Simulation summary

formula & space group & method & result & measured \\
\hline
MnBr2·2H2O & #12 & r2SCAN+rVV10 & largest atomic magnetic moment 4.14 μB; saturation magnetisation μ_0M_s 0.00 T; ferromagnetic stabilization energy relative to the lowest competing magnetic order -7 meV per magnetic atom & - \\
sodium hexathiohypodiphosphate & #12 & HSE06 hybrid DFT & calculated smallest direct band-gap energy E_g,dir 4.20 eV & - \\
ThPS & #129 & r2SCAN+rVV10 & magnetic moment per atom 0.00 μ_B/atom & - \\
spinel trisilicon tetranitride & - & AFQMC on cohesion (with the RPA's size correction) & cohesive energy from auxiliary-field quantum Monte Carlo 5.97 eV per atom; proportion of the cohesion energy arising from correlation effects 41 % & Si3N4 (hexagonal): cohesive energy = 5.93 eV per atom (atomization energy from thermochemical data at 298 K) \\
Mn-Cu-Zn compound MnCuZn & #164 & r2SCAN meta-GGA & ρ 7.63 g/cm^3; cohesive energy (E_coh) 2.94 eV per atom; Fermi-level density of states 0.374 per eV per atom & - \\
Co3H (cobalt hydride) & #164 & r2SCAN meta-GGA & ρ 8.44 g/cm^3; cohesive energy (E_coh) 4.07 eV per atom; Fermi-level density of states 0.554 per eV per atom & - \\
Na2CoP2O7 & P42/mnm & r2SCAN meta-GGA & average volume per atom 12.8 Å^3/atom & - \\
Sc-Ru-Al compound ScRu2Al & #225 & r2SCAN meta-GGA & K_0 180 GPa & - \\
RaZnSbAs & P4/nmm & r2SCAN meta-GGA & average volume per atom 29.0 Å^3/atom & - \\
La5Cr3Tc3O18 (lanthanum chromium technetium oxide) & #143 & r2SCAN meta-GGA & average volume per atom 12.4 Å^3/atom & - \\
Mn-Co-Al compound MnCoAl2 & #139 & DFT (PBE) & magnetic moment per atom 0.00 μ_B/atom & - \\
Pt-Cu-Al compound Pt4CuAl3 & #229 & r2SCAN meta-GGA & average volume per atom 14.1 Å^3/atom & - \\